Calculated properties

crystal, symmetry, system, theory, D(E) averaged from about 0.4 eV below to about 0.4 eV above EF [states/eV per atom], maximum atom-resolved spin moment [Bohr magnetons]
W2CrO9, "Cmmm, no. 65", lattice parameters set to W2MoO9 values, PBE, 0.278, 0.056